Relaxed structures from a DFT study of a Mo vacancy near the interface of amorphous HfO2 on monolayer MoS2

They can include metastable forms and reference structures, such as a clean host or a free molecule. Learned potentials proposed many of the starting structures, and made any amorphous part.

A periodic cell (H8Hf46Mo15O96S32, charge -3, net moment 1 μB), relaxed in r2SCAN+rVV10:
197
Lattice="12.6898 0 0 0 10.9897 0 0 0 19.6023" pbc="T T T"
S 7.943 1.612 1.506
S 11.16 1.587 1.508
S 0.055 4.269 1.512
S 9.578 4.306 1.531
S 1.607 6.996 1.53
S 11.124 7.039 1.467
S 7.922 7.093 1.499
S 3.169 9.72 1.513
S 0.05 9.811 1.481
S 9.526 9.861 1.473
S 4.802 1.641 1.635
S 3.228 4.298 1.605
S 6.377 4.335 1.565
S 4.753 7.061 1.588
S 6.277 9.899 1.574
S 1.951 1.366 2.109
Mo 9.541 0.701 3.044
Mo 9.528 6.172 3.04
Mo 7.924 8.933 3.038
Mo 11.13 8.89 3.001
Mo 12.617 0.596 3.109
Mo 6.387 0.751 3.122
Mo 7.986 3.43 3.083
Mo 11.157 3.393 3.103
Mo 3.194 6.122 3.139
Mo 12.686 6.105 3.066
Mo 6.393 6.171 3.101
Mo 1.576 8.828 3.055
Mo 4.72 8.877 3.11
Mo 1.605 3.5 3.157
Mo 4.828 3.459 3.172
S 1.97 1.355 4.155
S 9.542 9.809 4.532
S 9.561 4.356 4.63
S 1.565 7.031 4.641
S 7.97 7.125 4.615
S 11.093 7.082 4.564
S 0.018 9.74 4.601
S 3.144 9.728 4.623
S 6.329 9.855 4.632
S 11.089 1.549 4.679
S 8.001 1.612 4.65
S 4.897 1.651 4.732
S 3.227 4.326 4.747
S 12.687 4.33 4.698
S 6.445 4.372 4.677
S 4.795 7.062 4.666
H 8.914 10.08 6.634
H 11.463 7.362 6.696
O 2.281 1.846 7.133
H 8.89 3.354 7.129
H 6.257 5.408 7.319
O 11.83 10.628 7.333
O 12.141 7.433 7.392
O 9.055 10.705 7.358
Hf 10.623 1.148 7.468
O 11.93 2.562 7.469
O 1.492 4.683 7.627
O 6.616 6.275 7.562
O 3.559 6.593 7.558
O 5.254 3.828 7.757
O 8.834 2.795 7.925
O 4.218 9.704 7.864
O 1.822 9.67 8.014
Hf 3.521 4.709 8.147
Hf 2.995 0.411 8.283
O 5.052 1.029 8.271
Hf 0.982 2.76 8.316
O 10.965 4.917 8.424
Hf 12.577 9.216 8.417
O 7.458 8.926 8.499
Hf 6.483 2.538 8.621
Hf 0.033 5.759 8.573
Hf 3.188 8.117 8.675
Hf 5.885 10.171 8.845
O 1.24 7.402 9.124
O 7.4 0.632 9.237
O 0.977 1.045 9.323
Hf 7.095 7.002 9.266
O 10.333 0.7 9.402
O 9.01 6.358 9.432
O 10.613 8.793 9.421
Hf 9.013 10.014 9.385
O 2.936 3.127 9.469
O 7.36 4.346 9.562
Hf 9.497 4.331 9.622
O 5.184 7.977 9.61
O 0.649 4.176 10.027
O 3.534 5.547 10.048
O 3.082 0.069 10.305
O 12.073 6.476 10.435
O 0.361 9.608 10.379
O 5.853 2.484 10.506
O 11.057 3.151 10.593
O 2.975 8.188 10.843
O 5.719 10.511 10.787
Hf 10.107 7.298 10.937
O 8.35 8.488 10.851
O 8.482 2.606 10.999
O 6.436 6.182 11.105
Hf 1.083 0.424 11.2
Hf 0.796 7.822 11.207
Hf 10.231 1.511 11.292
Hf 2.659 3.977 11.282
O 8.785 10.882 11.303
Hf 7.017 1.025 11.414
O 10.143 5.281 11.405
Hf 4.514 6.787 11.356
Hf 6.711 4.12 11.535
Hf 12.08 4.642 11.655
Hf 3.95 10.06 11.823
O 1.384 5.524 11.958
O 1.687 2.239 12.06
O 4.714 4.389 12.149
O 11.54 8.187 12.133
O 11.953 0.694 12.186
O 5.187 8.503 12.457
O 2.006 10.187 12.513
Hf 8.157 9.253 12.759
O 6.721 2.409 13.015
O 8.077 4.634 13.019
O 9.181 7.347 12.992
O 4.448 0.473 13.068
O 1.385 7.862 13.084
O 3.647 6.549 13.235
O 7.065 10.86 13.19
O 9.714 1.652 13.281
O 12.227 3.54 13.359
O 9.858 9.786 13.512
O 2.649 4.01 13.596
O 12.089 6.106 13.679
Hf 1.673 6.042 14.02
Hf 11.085 0.32 14.139
Hf 1.237 2.559 14.127
Hf 10.956 7.906 14.068
O 5.92 5.932 14.176
Hf 8.432 2.972 14.269
Hf 4.974 7.764 14.346
Hf 4.503 4.469 14.398
Hf 7.963 6.238 14.39
O 7.121 8.278 14.405
Hf 1.517 9.416 14.412
Hf 5.789 0.824 14.457
O 12.16 9.554 14.543
O 1.615 0.503 14.658
O 3.463 9.048 14.874
O 4.672 2.479 15.052
O 9.909 6.134 15.142
Hf 11.466 4.735 15.203
O 12.351 1.725 15.332
O 0.833 4.513 15.326
O 10.088 3.226 15.444
O 1.244 7.492 15.417
O 7.438 1.735 15.515
O 7.722 4.486 15.493
O 3.279 5.705 15.508
O 5.622 10.216 15.667
O 10.097 0.486 15.807
O 9.849 8.663 15.877
O 2.169 2.564 16.078
O 5.156 7.727 16.366
O 5.198 4.458 16.54
O 11.893 6.473 16.474
O 7.765 6.87 16.471
Hf 1.203 0.681 16.71
Hf 7.002 8.823 16.65
O 1.553 9.638 16.664
Hf 3.821 9.467 16.889
Hf 11.138 2.027 17.045
Hf 4.147 2.449 17.043
Hf 10.077 7.075 17.127
O 8.003 10.477 17.116
O 3.265 0.497 17.245
O 11.743 4.015 17.164
Hf 1.137 3.94 17.304
Hf 7.117 5.01 17.332
Hf 0.736 7.684 17.293
O 11.992 0.079 17.383
Hf 10.173 10.143 17.384
Hf 7.654 1.488 17.499
Hf 3.712 5.933 17.461
O 5.71 1.555 17.809
O 2.961 7.854 17.774
O 1.531 5.872 17.859
O 11.504 8.443 17.924
O 0.482 2.154 18.008
O 3.157 3.947 18.029
O 7.792 3.373 18.077
O 9.669 1.195 18.179
O 9.064 5.625 18.223
O 8.831 8.475 18.249
O 5.575 9.305 18.164
O 5.573 5.964 18.498
H 9.423 4.931 18.795
H 5.766 9.914 18.895
H 8.687 8.272 19.185
H 5.641 6.49 19.313

A periodic cell (H8Hf46Mo15O96S32, charge -2), relaxed in r2SCAN+rVV10:
197
Lattice="12.6898 0 0 0 10.9897 0 0 0 19.6023" pbc="T T T"
S 7.81 1.363 1.512
S 10.973 1.372 1.534
S 6.229 4.109 1.549
S 9.409 4.096 1.509
S 12.568 4.095 1.531
S 1.503 6.826 1.538
S 7.791 6.846 1.516
S 11.001 6.825 1.49
S 9.409 9.619 1.512
S 12.593 9.6 1.491
S 1.367 1.376 1.573
S 4.716 1.381 1.62
S 3.057 4.001 1.642
S 4.601 6.866 1.597
S 6.227 9.613 1.561
S 3.064 10.036 2.156
Mo 9.395 5.932 3.049
Mo 11.005 8.669 3.033
Mo 6.298 0.425 3.129
Mo 12.503 0.404 3.097
Mo 9.388 0.465 3.068
Mo 1.372 3.119 3.14
Mo 7.833 3.203 3.075
Mo 10.971 3.207 3.092
Mo 3.052 5.903 3.142
Mo 6.229 5.931 3.106
Mo 12.582 5.921 3.079
Mo 1.381 8.629 3.103
Mo 7.821 8.678 3.074
Mo 4.74 3.134 3.156
Mo 4.75 8.653 3.159
S 3.053 9.986 4.205
S 1.335 1.35 4.643
S 9.395 4.132 4.639
S 10.968 6.846 4.585
S 7.837 6.852 4.625
S 9.425 9.574 4.576
S 12.547 9.561 4.635
S 4.783 1.388 4.716
S 7.856 1.383 4.654
S 10.921 1.36 4.651
S 3.06 4.013 4.681
S 6.296 4.126 4.673
S 12.527 4.131 4.663
S 1.467 6.827 4.683
S 4.648 6.822 4.698
S 6.294 9.595 4.707
H 8.979 10.105 6.644
H 11.359 7.452 6.794
H 8.928 3.406 7.124
O 2.47 2.089 7.274
O 11.865 10.692 7.295
O 9.104 10.756 7.348
O 11.982 2.605 7.408
H 6.239 5.448 7.379
O 12.134 7.529 7.369
Hf 10.66 1.205 7.481
O 1.528 4.77 7.622
O 6.643 6.314 7.556
O 3.59 6.619 7.641
O 5.278 3.88 7.793
O 4.261 9.792 7.806
O 8.867 2.838 7.914
O 1.863 9.778 7.955
Hf 3.535 4.717 8.243
Hf 3.053 0.526 8.305
O 5.112 1.093 8.283
Hf 0.985 2.862 8.354
O 10.968 5.005 8.357
Hf 12.617 9.302 8.399
O 7.511 8.97 8.487
Hf 6.54 2.595 8.634
Hf 0.051 5.836 8.559
Hf 3.21 8.221 8.637
Hf 5.929 10.213 8.833
O 1.258 7.51 9.082
O 7.448 0.674 9.235
O 1.002 1.111 9.298
Hf 7.147 7.04 9.258
O 10.386 0.744 9.406
O 9.06 6.437 9.424
O 10.663 8.857 9.418
Hf 9.054 10.066 9.384
O 2.936 3.215 9.599
O 7.417 4.421 9.56
Hf 9.553 4.404 9.6
O 5.242 8.089 9.578
O 0.552 4.27 9.923
O 3.645 5.571 10.143
O 3.125 0.176 10.312
O 12.135 6.555 10.441
O 0.403 9.708 10.361
O 5.906 2.544 10.511
O 11.074 3.204 10.579
O 3.012 8.302 10.776
O 5.747 10.572 10.774
Hf 10.162 7.363 10.936
O 8.394 8.544 10.852
O 8.511 2.658 10.994
O 6.452 6.235 11.101
Hf 1.125 0.527 11.189
Hf 0.829 7.935 11.179
Hf 10.263 1.569 11.291
Hf 4.567 6.966 11.303
O 8.827 10.937 11.304
Hf 7.057 1.07 11.413
Hf 2.875 4.029 11.432
O 10.202 5.348 11.38
Hf 6.792 4.168 11.547
Hf 12.145 4.69 11.631
Hf 3.993 10.187 11.847
O 1.454 5.478 11.965
O 1.743 2.314 12.091
O 11.593 8.27 12.129
O 11.999 0.768 12.18
O 4.827 4.277 12.264
O 5.2 8.609 12.485
O 2.034 10.26 12.493
Hf 8.212 9.307 12.759
O 4.502 0.62 13.048
O 6.813 2.445 13.028
O 8.15 4.69 13.023
O 9.237 7.405 12.991
O 1.464 7.908 13.041
O 3.711 6.571 13.146
O 7.096 10.895 13.18
O 9.765 1.71 13.28
O 12.27 3.602 13.364
O 9.91 9.847 13.511
O 2.731 4.053 13.676
O 12.153 6.175 13.66
Hf 1.742 6.098 13.997
Hf 11.135 0.377 14.127
Hf 1.282 2.616 14.137
Hf 11.013 7.959 14.065
O 5.982 5.975 14.181
Hf 8.495 3.03 14.274
Hf 4.994 7.773 14.339
Hf 4.594 4.495 14.441
Hf 8.017 6.299 14.39
O 7.151 8.329 14.398
Hf 1.562 9.474 14.386
Hf 5.859 0.898 14.453
O 12.213 9.61 14.539
O 1.672 0.56 14.661
O 3.513 9.108 14.837
O 4.739 2.519 15.11
O 9.959 6.184 15.134
Hf 11.527 4.8 15.177
O 12.401 1.778 15.328
O 0.897 4.587 15.326
O 10.149 3.286 15.447
O 1.313 7.557 15.386
O 7.49 1.802 15.531
O 7.77 4.542 15.497
O 3.395 5.856 15.474
O 5.666 10.298 15.651
O 10.142 0.549 15.795
O 9.892 8.722 15.865
O 2.22 2.618 16.099
O 11.946 6.569 16.421
O 5.202 7.807 16.369
O 7.816 6.937 16.467
O 5.251 4.524 16.561
Hf 7.041 8.895 16.619
O 1.6 9.697 16.64
Hf 1.239 0.741 16.709
Hf 3.859 9.538 16.846
Hf 11.186 2.104 17.03
Hf 4.192 2.49 17.082
Hf 10.128 7.133 17.115
O 8.038 10.543 17.125
O 11.789 4.106 17.151
O 3.304 0.551 17.274
Hf 1.185 4.008 17.297
Hf 7.173 5.076 17.33
Hf 0.779 7.756 17.257
O 12.035 0.135 17.378
Hf 10.218 10.205 17.354
Hf 7.707 1.559 17.51
Hf 3.768 6.02 17.451
O 1.586 5.953 17.83
O 3.02 7.946 17.801
O 5.758 1.592 17.863
O 11.551 8.494 17.922
O 0.492 2.23 17.981
O 3.208 4.034 18.025
O 7.815 3.44 18.112
O 5.6 9.46 18.136
O 9.715 1.27 18.172
O 9.131 5.668 18.209
O 8.883 8.529 18.23
O 5.638 6.051 18.494
H 5.792 10.283 18.608
H 9.495 4.938 18.727
H 8.776 8.427 19.185
H 5.745 6.592 19.288

A periodic cell (H8Hf46Mo15O96S32, charge -2), relaxed in r2SCAN+rVV10:
197
Lattice="12.6898 0 0 0 10.9897 0 0 0 19.6023" pbc="T T T"
S 7.845 1.303 1.518
S 11.065 1.315 1.494
S 6.265 4.038 1.549
S 9.476 4.056 1.507
S 12.683 4.078 1.485
S 1.578 6.798 1.538
S 7.861 6.812 1.521
S 11.079 6.824 1.484
S 0.034 9.589 1.495
S 9.495 9.587 1.527
S 3.144 4.045 1.575
S 4.699 6.817 1.609
S 6.295 9.568 1.597
S 4.686 1.268 1.679
S 3.194 9.559 1.651
S 1.752 1.213 1.962
Mo 12.617 0.469 3.034
Mo 9.478 5.904 3.042
Mo 11.11 8.662 3.037
Mo 6.331 0.384 3.145
Mo 9.475 0.435 3.076
Mo 4.698 3.14 3.123
Mo 7.886 3.14 3.067
Mo 1.495 3.173 3.056
Mo 11.075 3.158 3.062
Mo 3.127 5.879 3.138
Mo 6.313 5.867 3.115
Mo 12.648 5.894 3.072
Mo 1.57 8.627 3.056
Mo 7.911 8.634 3.094
Mo 4.779 8.609 3.159
S 11.069 1.35 4.641
S 9.484 4.079 4.608
S 12.636 4.056 4.639
S 1.518 6.812 4.648
S 7.925 6.797 4.634
S 11.053 6.827 4.581
S 0.025 9.614 4.587
S 9.53 9.552 4.582
S 7.921 1.34 4.66
S 3.092 4.013 4.688
S 6.32 4.039 4.66
S 4.749 6.756 4.697
S 6.371 9.535 4.702
S 4.823 1.329 4.88
S 3.172 9.344 4.853
S 2.982 0.385 5.219
H 8.966 10.09 6.65
H 11.332 7.479 6.786
H 8.906 3.421 7.121
O 2.437 2.201 7.28
O 11.828 10.694 7.269
O 9.069 10.759 7.34
O 11.948 2.61 7.411
H 6.201 5.469 7.379
O 12.107 7.553 7.361
Hf 10.626 1.211 7.471
O 6.629 6.325 7.546
O 1.479 4.802 7.628
O 3.566 6.612 7.647
O 5.246 3.892 7.79
O 4.241 9.79 7.83
O 8.838 2.847 7.905
O 1.829 9.789 7.95
Hf 3.015 0.547 8.233
Hf 3.491 4.708 8.243
O 5.083 1.108 8.25
Hf 0.931 2.898 8.384
O 10.934 5.019 8.352
Hf 12.589 9.322 8.393
O 7.481 8.981 8.49
Hf 6.515 2.611 8.631
Hf 0.012 5.866 8.56
Hf 3.182 8.226 8.628
Hf 5.903 10.231 8.832
O 1.223 7.531 9.08
O 7.422 0.693 9.227
O 0.979 1.113 9.264
Hf 7.117 7.047 9.256
O 10.364 0.753 9.395
O 9.032 6.45 9.428
O 10.633 8.868 9.415
Hf 9.026 10.075 9.383
O 2.89 3.228 9.618
O 7.391 4.434 9.555
Hf 9.526 4.416 9.601
O 5.217 8.087 9.583
O 0.51 4.298 9.925
O 3.623 5.572 10.147
O 3.102 0.172 10.262
O 12.107 6.574 10.449
O 0.369 9.727 10.356
O 5.88 2.554 10.506
O 11.05 3.216 10.578
O 2.984 8.309 10.768
O 5.731 10.585 10.77
Hf 10.135 7.376 10.937
O 8.368 8.558 10.854
O 8.489 2.671 10.988
O 6.428 6.242 11.104
Hf 1.113 0.541 11.165
Hf 0.801 7.959 11.177
Hf 10.245 1.578 11.285
Hf 4.541 6.974 11.298
O 8.806 10.95 11.298
Hf 7.037 1.083 11.409
Hf 2.86 4.041 11.446
O 10.175 5.359 11.38
Hf 6.769 4.177 11.546
Hf 12.117 4.706 11.641
Hf 3.964 10.197 11.815
O 1.429 5.478 11.973
O 1.721 2.32 12.088
O 11.568 8.288 12.129
O 11.982 0.779 12.168
O 4.81 4.281 12.272
O 5.163 8.623 12.481
O 2.009 10.272 12.477
Hf 8.19 9.319 12.76
O 4.474 0.619 13.035
O 6.791 2.452 13.023
O 8.127 4.698 13.021
O 9.216 7.415 12.991
O 1.444 7.916 13.037
O 3.688 6.575 13.146
O 7.074 10.906 13.175
O 9.746 1.72 13.274
O 12.244 3.605 13.366
O 9.888 9.859 13.51
O 2.71 4.056 13.681
O 12.125 6.179 13.657
Hf 1.718 6.104 13.998
Hf 11.118 0.388 14.12
Hf 1.259 2.62 14.135
Hf 10.993 7.97 14.062
O 5.959 5.987 14.184
Hf 8.471 3.034 14.272
Hf 4.97 7.787 14.334
Hf 5.827 0.898 14.444
Hf 4.574 4.504 14.442
Hf 7.995 6.307 14.387
O 7.129 8.338 14.393
Hf 1.543 9.483 14.38
O 12.193 9.622 14.534
O 1.651 0.565 14.656
O 3.485 9.109 14.85
O 4.714 2.522 15.104
O 9.937 6.19 15.133
Hf 11.503 4.801 15.18
O 12.382 1.782 15.333
O 0.872 4.591 15.326
O 10.125 3.288 15.448
O 1.272 7.564 15.38
O 7.463 1.803 15.523
O 7.748 4.547 15.492
O 3.367 5.859 15.474
O 5.641 10.304 15.652
O 10.125 0.554 15.791
O 9.874 8.726 15.86
O 2.193 2.62 16.097
O 11.922 6.556 16.436
O 5.183 7.814 16.364
O 7.796 6.943 16.465
O 5.23 4.526 16.556
Hf 7.016 8.899 16.617
O 1.576 9.701 16.641
Hf 1.22 0.743 16.709
Hf 3.836 9.537 16.859
Hf 11.162 2.101 17.032
Hf 4.169 2.489 17.076
Hf 10.106 7.136 17.112
O 8.021 10.545 17.116
O 11.769 4.095 17.155
O 3.283 0.556 17.267
Hf 1.161 4.005 17.299
Hf 7.154 5.077 17.325
Hf 0.76 7.756 17.257
Hf 10.198 10.206 17.349
O 12.013 0.14 17.381
Hf 3.744 6.015 17.447
Hf 7.681 1.558 17.501
O 1.561 5.947 17.835
O 2.99 7.932 17.777
O 5.737 1.603 17.863
O 11.53 8.5 17.916
O 0.487 2.223 18.005
O 3.186 4.029 18.021
O 7.803 3.441 18.101
O 5.584 9.445 18.144
O 9.691 1.269 18.171
O 9.111 5.671 18.209
O 8.863 8.536 18.234
O 5.618 6.051 18.485
H 9.477 4.935 18.717
H 5.762 10.244 18.659
H 8.758 8.414 19.186
H 5.719 6.611 19.267

A periodic cell (H8Hf46Mo15O96S32, charge -2), relaxed in r2SCAN+rVV10:
197
Lattice="12.6898 0 0 0 10.9897 0 0 0 19.6023" pbc="T T T"
S 7.783 1.443 1.519
S 1.407 1.452 1.54
S 10.96 1.484 1.508
S 9.418 4.189 1.506
S 12.614 4.154 1.538
S 1.538 6.827 1.51
S 7.819 6.94 1.499
S 11.036 6.928 1.457
S 3.106 9.54 1.467
S 0.031 9.721 1.486
S 9.453 9.715 1.477
S 3.09 4.085 1.619
S 6.221 4.16 1.564
S 4.658 6.905 1.592
S 6.227 9.708 1.561
S 4.555 1.377 1.722
Mo 9.403 0.539 3.046
Mo 12.579 0.616 3.036
Mo 9.429 6.037 3.032
Mo 1.62 8.675 3.032
Mo 7.854 8.778 3.049
Mo 11.072 8.779 2.989
Mo 6.235 0.537 3.146
Mo 7.845 3.283 3.078
Mo 10.981 3.292 3.082
Mo 3.094 5.943 3.128
Mo 6.273 6.007 3.097
Mo 12.597 6.002 3.05
Mo 4.693 8.749 3.108
Mo 1.475 3.245 3.165
Mo 4.701 3.201 3.187
S 0.008 9.695 4.522
S 9.485 9.662 4.544
S 10.941 1.45 4.627
S 7.864 1.455 4.642
S 9.418 4.233 4.628
S 12.552 4.218 4.64
S 1.495 6.882 4.634
S 7.873 6.959 4.612
S 11.014 6.972 4.556
S 3.06 9.61 4.598
S 1.353 1.455 4.654
S 3.085 4.13 4.728
S 6.309 4.203 4.674
S 4.693 6.905 4.658
S 6.274 9.664 4.665
S 4.769 1.454 4.778
H 8.969 10.082 6.648
H 11.364 7.438 6.78
H 8.924 3.38 7.129
O 2.468 2.071 7.28
O 11.839 10.649 7.269
O 9.082 10.74 7.346
O 11.974 2.574 7.403
H 6.237 5.42 7.37
O 12.135 7.505 7.362
Hf 10.652 1.174 7.489
O 6.653 6.28 7.544
O 1.514 4.744 7.623
O 3.589 6.58 7.636
O 5.271 3.851 7.798
O 4.252 9.768 7.832
O 8.864 2.805 7.913
O 1.85 9.757 7.978
Hf 3.524 4.682 8.243
Hf 3.046 0.498 8.306
O 5.108 1.063 8.286
Hf 0.973 2.836 8.357
O 10.955 4.977 8.354
Hf 12.608 9.279 8.393
O 7.506 8.937 8.487
Hf 6.531 2.563 8.636
Hf 0.039 5.809 8.56
Hf 3.199 8.189 8.624
Hf 5.925 10.181 8.839
O 1.246 7.482 9.08
O 7.443 0.643 9.242
O 0.981 1.081 9.296
Hf 7.139 7.003 9.254
O 10.386 0.71 9.408
O 9.052 6.406 9.427
O 10.653 8.825 9.415
Hf 9.045 10.034 9.387
O 2.919 3.182 9.604
O 7.412 4.389 9.561
Hf 9.546 4.373 9.602
O 5.238 8.05 9.573
O 0.533 4.241 9.917
O 3.637 5.535 10.145
O 3.111 0.162 10.317
O 12.128 6.527 10.446
O 0.384 9.682 10.36
O 5.9 2.51 10.513
O 11.064 3.171 10.581
O 3.004 8.277 10.764
O 5.737 10.541 10.777
Hf 10.154 7.332 10.937
O 8.385 8.513 10.853
O 8.502 2.625 11
O 6.44 6.199 11.101
Hf 1.112 0.498 11.187
Hf 0.819 7.914 11.176
Hf 10.255 1.537 11.298
Hf 4.557 6.939 11.293
O 8.822 10.903 11.306
Hf 7.051 1.037 11.416
Hf 2.872 3.991 11.438
O 10.195 5.317 11.38
Hf 6.784 4.133 11.549
Hf 12.137 4.658 11.634
Hf 3.978 10.158 11.846
O 1.445 5.43 11.968
O 1.73 2.281 12.093
O 11.583 8.241 12.132
O 11.989 0.735 12.187
O 4.82 4.229 12.27
O 5.181 8.577 12.485
O 2.018 10.222 12.49
Hf 8.203 9.271 12.761
O 6.802 2.407 13.033
O 8.143 4.651 13.025
O 9.227 7.368 12.99
O 1.458 7.87 13.037
O 4.485 0.581 13.058
O 3.699 6.529 13.134
O 7.085 10.858 13.181
O 9.753 1.671 13.286
O 12.256 3.564 13.365
O 9.899 9.809 13.517
O 2.724 4.01 13.681
O 12.141 6.136 13.653
Hf 1.734 6.058 13.994
Hf 11.125 0.339 14.134
Hf 1.269 2.577 14.139
Hf 11.005 7.922 14.066
O 5.971 5.933 14.177
Hf 8.481 2.99 14.281
Hf 4.976 7.728 14.335
Hf 4.587 4.449 14.441
Hf 8.005 6.262 14.387
O 7.137 8.291 14.391
Hf 1.555 9.435 14.387
Hf 5.848 0.858 14.457
O 12.204 9.571 14.544
O 1.657 0.521 14.662
O 3.506 9.076 14.846
O 4.73 2.477 15.118
O 9.947 6.146 15.131
Hf 11.515 4.761 15.173
O 12.388 1.739 15.332
O 0.885 4.549 15.325
O 10.137 3.249 15.448
O 1.302 7.518 15.38
O 7.476 1.763 15.541
O 7.755 4.504 15.497
O 3.389 5.819 15.466
O 5.659 10.274 15.675
O 10.129 0.511 15.802
O 9.872 8.687 15.87
O 2.203 2.577 16.1
O 11.935 6.535 16.411
O 5.201 7.772 16.355
O 7.804 6.896 16.463
O 5.238 4.484 16.567
Hf 7.037 8.855 16.613
O 1.59 9.658 16.643
Hf 1.228 0.7 16.712
Hf 3.857 9.495 16.86
Hf 11.17 2.066 17.033
Hf 4.177 2.446 17.089
Hf 10.119 7.095 17.11
O 8.03 10.505 17.14
O 11.774 4.069 17.151
O 3.294 0.513 17.272
Hf 1.167 3.966 17.297
Hf 7.16 5.039 17.328
Hf 0.773 7.717 17.254
O 12.022 0.097 17.382
Hf 3.755 5.971 17.444
Hf 10.205 10.167 17.365
Hf 7.688 1.518 17.521
O 1.567 5.908 17.832
O 3.008 7.887 17.768
O 5.745 1.576 17.895
O 11.543 8.455 17.921
O 0.476 2.19 17.986
O 3.191 3.988 18.027
O 7.818 3.406 18.106
O 5.607 9.359 18.147
O 9.703 1.231 18.181
O 9.115 5.641 18.213
O 8.873 8.487 18.236
O 5.622 6.024 18.49
H 9.48 4.903 18.718
H 5.801 10.114 18.719
H 5.738 6.647 19.22
H 8.737 8.318 19.177
